Simulation summary

compound & symmetry & functional & remark & highest zone-center phonon frequency [cm-1] \\
\hline
ordered Rb₀.₅K₀.₅C & #62 & PET-MAD-S 1.6 (machine-learned potential) & without LO-TO splitting & 1897 \\
ZnRh₅ & #123 & DFT-PBEsol & without LO-TO splitting & 241 \\
Ga₆Cu₈Ni & #148 & PET-OMat-S (machine-learned potential) & without LO-TO splitting & 239 \\
Mn₅WTa₄ & #123 & PET-OMat-S (machine-learned potential) & without LO-TO splitting & 281 \\
Y2Pt4InAl & P-3m1 & PET-MAD-S 1.6 (machine-learned potential) & without LO-TO splitting & 248 \\
Al₃IrCa₃Si₂ & #189 & rVV10 & without LO-TO splitting & 325 \\
PtBa₄P & #15 & DFT-PBEsol & without LO-TO splitting & 210 \\
ordered LaNiAs₀.₅P₀.₅ & #187 & PET-OMat-S (machine-learned potential) & without LO-TO splitting & 259 \\